Nb2MoO8 (No. 1); optPBE-vdW; calculated max. energy gap near E_F: 1.914 eV; calculated highest occupied to lowest unoccupied eigenvalue gap: 1.914 eV